First-principles data

Task: estimate the PBEsol result for Na$_2$ZnSiSe$_4$ (space group I-4) (at a pressure of 4 GPa).
Answer: calculated lowest direct bandgap 2.051 eV

Q: What does HSE06+D3 give for C$_5$H$_9$NO$_3$S (space group P1)?
A: The calculated lowest direct bandgap is 5.686 eV.

Task: estimate the GW (G0W0@r2SCAN) result for Cu4Zr2Te5S (space group Cm) (+4.5% biaxial strain in the (001) plane, other dimensions held).
Answer: calculated lowest direct bandgap 0.963 eV

Q: What does HSE06 give for Sr$_4$PbO$_5$ (space group I4/mmm)?
A: The calculated lowest direct bandgap is 1.588 eV.

Task: estimate the HSE06+D3 result for C$_{10}$H$_{16}$N$_2$Se$_2$ (space group P-1) (at a pressure of 1 GPa).
Answer: calculated lowest direct bandgap 3.537 eV

Q: What does HSE06 give for CaSn$_2$Te$_3$ (space group Immm)?
A: The calculated lowest direct bandgap is 1.031 eV and the hole effective mass (harmonic mean over directions) is 0.138 m_e.

Q: What does r2SCAN give for Ag$_2$SnSiTe$_4$ (space group P1) (+4.5% [010] uniaxial strain)?
A: The calculated lowest direct bandgap is 0.441 eV.

Task: estimate the HSE06 result for Ca2TeSe2 (space group I4/mmm) (on the lattice of Ba2TeSe2).
Answer: calculated lowest direct bandgap 1.597 eV and 50th-percentile optical transition energy 4.633 eV

Q: What does LDA (VWN) give for PbH$_3$Cl (space group Cmc2$_1$)?
A: The calculated lowest direct bandgap is 3.513 eV.

Q: What does GW (G0W0@r2SCAN) give for Sr$_2$SnTe$_3$ (space group P-3m1)?
A: The calculated lowest direct bandgap is 2.138 eV.

Task: estimate the mTASK result for Ag2InAsSe4 (space group I-4).
Answer: calculated lowest direct bandgap 1.796 eV

Task: estimate the evGW0@PBEsol result for C$_8$H$_8$N$_2$O$_2$ (space group C2/c) (at a pressure of 3 GPa).
Answer: calculated lowest direct bandgap 4.642 eV

Q: What does GW (G0W0@HSE06) give for K3Ag3SbAs (space group R3m)?
A: The calculated lowest direct bandgap is 2.061 eV and the 50th-percentile optical transition energy is 3.875 eV.

Q: What does r2SCAN0 give for alpha-CF$_4$?
A: The calculated lowest direct bandgap is 13.25 eV.

Q: What does ωB97X give for Ba$_2$SeH$_2$ (space group I4/mmm) (+0.8% [100] uniaxial strain)?
A: The calculated lowest direct bandgap is 7.614 eV.

Task: estimate the CAM-B3LYP result for Li$_2$V$_2$Se$_3$S (space group P3m1).
Answer: calculated lowest direct bandgap 2.738 eV

Task: estimate the rMGGAC result for CdBiI (space group P2$_1$/m).
Answer: calculated lowest direct bandgap 1.147 eV

Task: estimate the HSE12 result for Ba$_2$SiSSe$_3$ (space group P2$_1$/m).
Answer: calculated lowest direct bandgap 3.659 eV

Task: estimate the HSE06 result for Ca$_9$Te$_2$SeC$_9$ (space group P-62m).
Answer: calculated lowest direct bandgap 2.136 eV

Q: What does r2SCAN give for Cd$_7$ZnSeTe$_7$ (space group R3m) ((0001) biaxial strain, ε = +1%)?
A: The calculated lowest direct bandgap is 0.862 eV.

Task: estimate the HSE06 result for InB$_2$N$_3$ (space group P6$_3$/m) (at a pressure of 3 GPa).
Answer: calculated lowest direct bandgap 2.818 eV and hole effective mass (harmonic mean over directions) 1.472 m_e

Task: estimate the HSE12+SOC result for C$_4$H$_{12}$Br$_6$O$_4$Ta$_2$ (space group P-1) (at a pressure of 1.5 GPa).
Answer: calculated lowest direct bandgap 3.917 eV

Q: What does GW (G0W0@r2SCAN) give for CaPdO$_3$ (space group P6$_3$mc) (using the CaNiO$_3$ cell parameters)?
A: The calculated lowest direct bandgap is 3.193 eV.

Task: estimate the r2SCAN-L result for Cu$_2$InAlS$_2$TeSe (space group P1).
Answer: calculated lowest direct bandgap 0.789 eV

Q: What does rVV10 give for C$_{14}$H$_8$ClNO$_2$ (space group P2$_1$2$_1$2$_1$) (at a pressure of 4.5 GPa)?
A: The calculated lowest direct bandgap is 1.557 eV.

Task: estimate the GW (G0W0@HSE06) result for AgNCO (space group Pm).
Answer: calculated lowest direct bandgap 3.712 eV and 50th-percentile optical transition energy 7.548 eV

Q: What does HSE06 give for ScIn$_2$Al$_2$As$_5$ (space group R3m)?
A: The calculated lowest direct bandgap is 1.242 eV.

Task: estimate the TPSSh result for CsHgInCl$_6$ (space group P312).
Answer: calculated lowest direct bandgap 3.822 eV

Q: What does HSE06 give for Pt$_2$Ge$_2$TeSe (space group P2$_1$) (+2% [010] uniaxial strain)?
A: The calculated lowest direct bandgap is 1.007 eV, the elastic strain energy is 5.503 meV/atom and the σ (uniaxial, tension positive) is 4.492 GPa.

Task: estimate the HSE06 result for HgZn$_4$S$_3$Se$_2$ (space group Imm2) (ε$_{biax}$ = +2.4% in the (100) plane, all other strains zero).
Answer: calculated lowest direct bandgap 1.781 eV, elastic strain energy 11.51 meV/atom and avg. in-plane stress (+ = tension) 3.410 GPa

Q: What does HSE06 give for HfSnPt2S8 (space group C2/m)?
A: The calculated lowest direct bandgap is 1.456 eV.

Q: What does GW (G0W0@PBE) give for Na3TaF8 (space group C2/c)?
A: The calculated lowest direct bandgap is 9.251 eV.